Task: estimate the PET-OMat-S (machine-learned potential) result for Cu2SnTe3 (Imm2, #44) (at a pressure of 3 GPa) (remark: without LO-TO splitting).
Answer: highest-frequency Γ mode without LO–TO splitting 194 1/cm

Task: estimate the DFT (PBEsol) result for SnGe4SSe4 (R3m, #160) (under uniaxial strain of -2% in the [0001] direction) (remark: doubtful: it relaxed to a cell whose proportions differ from the given one's by over 8%).
Answer: atomic volume 22.0 A^3/atom